With r2SCAN on HSE06 geometries, we obtain for a Fe_Ti center in anatase (TiO2) (charge +1, spin 3/2, about D2d symmetry, nucleus: Ti with 6 O at 1.91 to 2.01 Å, 3.8 Å from the atom with the most spin, mean of 4 alike) (remark: not checked against measurements; a lower, rearranged state exists) a C_Q(⁴⁷Ti) of 16.2 MHz.